First-principles data

HSE06 ΔSCF on r²SCAN+rVV10 geometries predicts that a surface Hf atom (bonded to 6 O, and to Cl of the adsorbate; 4.0 Å below the adsorbate-free surface's top heavy atom) beside intact adsorbed Cl2 on amorphous HfO2 with 6.7 F per nm² (coverage 0.84 per nm²) (remark: its lab check passed, but had no case like this; one small patch, and a learned potential made the glass; the surface is metastable, as it has a lower form; its calibration, in a metal, may not carry over; less sure for a transition metal in a compound) has a Hf 4f7/2 core-level binding energy (CLBE, from the surface's pre-adsorption vacuum level, aligned to one measured peak) of 21.88 eV.
rev-vdW-DF2//r²SCAN+rVV10 gives the removal of one surface atom as SiCl(g) on 4H-SiC(000-1) surface with every top C atom bearing one H, once 1.0 HCl/nm² have been adsorbed (in-plane supercell area: 0.98 nm2) (remark: not checked against measurements; a rebuilt layer, which a real surface needn't reach; an upper bound; on the hexagonally stacked one of this polytype's two terraces) an energy required for removal at the least strongly held site found, any ligands being taken from the surface of 8.80 eV.
r²SCAN+rVV10 gives Zn-Hf co-doped h-BN-like AlN (16.7% Zn, 16.7% Hf of cation sites), constrained to be planar (epitaxially strained to the (0001) plane of the wurtzite phase at -2% biaxial strain, single Al32Zn8Hf8N48 SQS) an ECN(N) of 3.2 and a mean bond distance of N to its bonded neighbours of 1.836 Å.
r²SCAN + harmonic transition-state theory gives an O-vacancy defect near the Al-doped HfO2/SiO2/Si(001) interfaces (0.8 Å into the amorphous SiO2 from interface 2, the first interface of SiO2 with HfO2, total charge +1, reaction: among the atoms of Si-H-Si, a step that breaks Si-H, O-Si and Hf-O and forms Si-Si, O-Hf, O-Hf, O-H, O-Hf and O-Al) (remark: one path at one site in one model; a more direct path may be much lower; the products have a lower arrangement; only H's modes are counted; no tunnelling; not checked against measurements) a reverse-rate isotope ratio, H over D, at T = 125 °C of 4.2 and a reverse-rate isotope ratio, H over D, at T = 400 °C of 2.5.
r²SCAN+rVV10 gives Hf0.5Zr0.5O2:Ca (Pca2₁, 6.25% cation-site substitution, 3.12% of O sites vacant for charge balance) ((111) film, εxx = εyy = +2%, single SQS cell (Hf15Zr15Ca2O62), lowest unconstrained switching pathway found, 32 f.u. switched) (remark: not checked against measurements) a ΔEsw (switching barrier) of 28.0 meV per formula unit.
r²SCAN+rVV10 predicts that a neutral C atom on P's site in clean cation-polar (A) InP(111)-2×2 surface (1.80 nm² simulation cell) (remark: a carrier lies partly on the slab's underside) has a mean length of the C atom's bonds to the host (in the second atomic layer (a threefold site)) of 2.16 Å, a mean host–C bond length, layer 4 of 2.21 Å and a mean C-host bond distance (C in the 6th atomic layer) of 2.21 Å.
r²SCAN gives lead at the aluminum position in α-alumina (global-minimum configuration found for each charge state) (remark: not checked against measurements) a relaxation volume of the defect with charge +1, electron chemical potential at the VBM of 13.0 Å³, a relaxation volume ΔV_rel of the +1 charge state, Fermi energy at the conduction band edge of 21.0 Å³, a linear strain dependence of the formation energy under in-plane biaxial tension on (001), defect charge +1, Fermi level pinned at the valence band edge of -286 meV/% and a dE_f/dε (uniaxial stress ∥ [100], tensile ε > 0, q = +1, EF = E_VBM) of -101 meV/%.
DFT-LDA gives polar Pca2₁ HfO2 with cation-site Al and anion-site H fractions of 3.12% and 1.56% respectively (σ = 0, Hf31AlO63H SQS (one configuration), homogeneous P reversal through P4_2/nmc) (remark: the same calculation in r2SCAN+rVV10 missed its lab check; the tetragonal structure is distorted; real films switch at far lower fields) an Ec,int from the path's maximum slope, forward direction of 19.6 MV/cm and a homogeneous-switching coercive field from the path's steepest slope, backward of 17.9 MV/cm.
r²SCAN gives an O atom (bonded to 1 Ga and 2 Zn; 3.85 Å from the defect) at an O vacancy (charge +2; the missing O was bonded to 3 Zn; nearest metals Zn at 2.1 Å, Zn at 2.7 Å, Zn at 2.7 Å, Ga at 3.2 Å and Zn at 3.3 Å) in amorphous gallium zinc oxide with an atomic Ga:Zn ratio of 1:2 (remark: not checked against measurements; a learned potential made the glass; includes a lasting rearrangement of the glass; without the cell's charged background, about 0.2 eV higher per unit of positive charge; with the core hole its sign may differ) an initial-state chemical shift of the O 1s binding energy from its mean in the defect-free film of 0.25 eV and an initial-state ΔBE(O 1s) vs. the same atom without the defect of 0.47 eV.
LAK on r²SCAN geometries predicts that an O atom (bonded to 3 In and 1 Ga at 1.96 to 2.24 Å) in non-crystalline In–Ga–Zn oxide with [In]:[Ga]:[Zn] = 3:2:1 (quenched sample no. 7, free of defects) (remark: such values missed their lab check; a learned potential made the glass) has a ¹⁷O C_Q of -1.06 MHz.
rev-vdW-DF2 gives the reaction Ru(cymene)(chd)* + O* → Ru(chd)* + cyclo[C(CH(CH3)2)CH(O)CHC(CH3)CHCH]* on Ru(0001) precovered with 5.0 O per nm² (1.59 nm² cell, chd: 1,3-cyclohexadiene, cymene: p-cymene) (remark: this method missed its lab check on clean surfaces' barriers; only an estimate, as no saddle converged; the clean surface's cell may differ in width; the clean surface's value is doubtful) a transition-state destabilization relative to the clean surface, both energies referenced to the gas (positive = less stable) of 0.99 eV.
PBE0-D3(BJ) on r²SCAN+rVV10 geometries gives the reaction Si-N + CH3OH → Si-OCH3 + H-N of one molecule with one Si-N bond in amorphous-phase Si2N2O (cleavage of one 1.72 Å bond selected for a low-lying TS, attacked Si coordinated to 1 O and 3 N, departing N to 3 Si at 87° and 122° relative to the cleaved bond) (remark: barely checked against measurements; a learned potential made the glass; probably about 0.2 eV too low, to judge by coupled cluster on molecules; the attacked bond doesn't fully break) an E(TS) − E(free molecule) − E(empty glass) of 0.89 eV and an ETS − E(lowest state of the molecule beside the bond) of 1.07 eV.
RPBE predicts that CsCl-prototype RhAl as a perfect lattice (tension normal to (111) at 0 K, lateral lattice fixed, no shear, smallest cell so no slip is possible, tensile stress positive) has a σn at ε = 30% of 25.3 GPa, a σn at ε = 33% of 25.0 GPa and a σn at ε = 36% of 24.8 GPa.
CCSD(T)//ωB97X-D3(BJ) predicts that dissociative electron capture by gaseous HfCl3(NSi2H6) to give HfCl2(NSi2H6) + Cl⁻ (remark: not checked against measurements) has a 0 K thermochemical limit for the reaction of 1.74 eV.
optB88-vdW//rev-vdW-DF2 gives the reaction Si2H6* + I* → SiH3SiH2* + HI* on Sc/Si-terminated ScSi(010) (axes c < a < b) (remark: not checked against measurements) a ΔEr (each adsorbed species calculated separately) of 2.12 eV.
optB88-vdW//rev-vdW-DF2 predicts that Hhfac adsorbed on Ir(100) (Hhfac: hexafluoroacetylacetone (enol)) (remark: the same calculation in rev-vdW-DF2 missed its lab check on binding energies) has a Gibbs free energy change on adsorption (harmonic) at 200 °C and 10 Pa of -0.91 eV, a Gibbs free energy change on adsorption (harmonic) at 300 °C and 10 Pa of -0.59 eV and a Gibbs free energy change on adsorption (harmonic) at 400 °C and 10 Pa of -0.28 eV.
PBEsol at r²SCAN's lattice predicts that a defect pair of hydrogen at an interstitial site and magnesium at the aluminum position in rhombohedral lanthanum aluminate (charge 0, C1 symmetry, local vibrational mode: the highest of 4, mainly a stretch of O-H) (remark: may depend on the cell's size and k-points; rough, as the stretch pulls hard on its neighbours) has a harmonic vibrational wavenumber of 2845 1/cm.
PBEsol on rescaled r²SCAN geometries predicts that a free-standing 0.82 nm diameter [001] nanowire of hafnium disilicide (HfSi2) (Cmcm) (12 atoms per unit cell, composition Hf4Si8) (remark: this method missed its lab check on elements' work functions) has a work function Φ of 4.08 eV.
TASK on r²SCAN+rVV10 geometries predicts that tetragonal (P4mm) KNbO3(001) sandwiched between NbO2-terminated SrNbO3(001) electrodes under short-circuit conditions (17 cation planes thick, ending in KO, cubic perovskite SrNbO3 strained to fit the film, started as one domain, polarity named as it started) (remark: the same calculation in HSE06 missed its lab check; the film split into two opposed domains, so its polarization and field are only means; sensitive to the k-mesh; carriers spilled into the film in r2SCAN+rVV10, so barriers and fields reflect a pinned band edge, not the interface; rough, as the potential in the film isn't linear) has an electron Schottky barrier height with polarization pointing away from the interface of -0.44 eV, an electron injection barrier at the electrode to which the polarization points of -0.42 eV, a hole barrier height for polarization directed away from the interface of 2.84 eV and a p-type Schottky barrier with polarisation pointing towards the interface of 2.83 eV.
r²SCAN predicts that cubic BN (F-43m) with Se on 1.56% of the N sites (1.3×10²¹ cm⁻³) (periodic array of neutral dopants, at the undoped r2SCAN lattice, no spin-orbit coupling) (remark: not checked against measurements) has a number of free electrons per dopant atom of 1.
HSE06 on r²SCAN geometries predicts that a Ga atom (bonded to 4 O; 3.56 Å from the defect) at an O vacancy (charge 0; the missing O was bonded to 1 In and 2 Ga; nearest metals Ga at 1.3 Å, Ga at 1.8 Å, In at 2.4 Å, Ga at 3.3 Å and Ga at 3.6 Å) in amorphous In-Ga oxide (In:Ga = 1:5) (remark: such values missed their lab check; a learned potential made the glass) has a NQCC C_Q for Ga-71 of -23.6 MHz.
PBEsol on r²SCAN+rVV10 geometries predicts that a T-phase (P42/nmc) Hf0.5Zr0.5O2 (101) film with 6 layers of metal ions and vacuum on both sides (indexed on a 3.6 × 3.6 × 5.2 Å cell, Hf and Zr in alternate planes, 1×2 cell, bare, doped with 1 Si for Hf per 90 Å² cell, dopants in the second cation layer at the face with the lower vacuum level before doping) (remark: not checked against measurements) has a solution energy with α-cristobalite consumed and monoclinic HfO2 released of 0.553 eV per Si and a doping-induced change in the vacuum-level step (face with the higher undoped vacuum level minus face with the lower) of 0.18 eV.
ωB97M-V/SMD//B3LYP-D4 gives the aqueous cleavage of the Sn-O bond of Sn(CH3)(OH)2-OSn(OH)2CH3 (a cluster model of a tin-oxo resist) by two HF (extra explicit H2O: 3, etchant: 1 M and pre-associated, path: alternative to the lowest found, first step: metal binds the incoming group) (remark: this method missed its lab check; the metal has fewer neighbors than in many solids, so may react far more easily than its film; the metal may hold too few waters; ωB97M-V's barriers on metals are below measured ones; forms with a further bridge, which can be much lower, were left out) a free energy of activation ΔG_act (25 °C, max. rise from reactants or any prior minimum) of 36.0 kJ/mol.
r²SCAN-D4/SMD//B3LYP-D4 gives the reaction of HCl with Y(OH)2(H2O)–OY(OH)2(H2O) (model compound for Y2O3) that cleaves the Y–O linkage in aqueous solution (extra explicit H2O: 3, etchant: 1 mol/L, preassociated, pathway: metal binds incoming ligand first) (remark: this method missed its lab check; the change with temperature is unreliable; the metal has fewer neighbors than in many solids, so may react far more easily than its film; the metal may hold too few waters; ωB97M-V's barriers on metals are below measured ones; forms with a further bridge, which can be much lower, were left out) a common logarithm of the transition-state theory (TST) rate per bond per second with 1 molar pre-associated etchant at 80 °C of 6.3.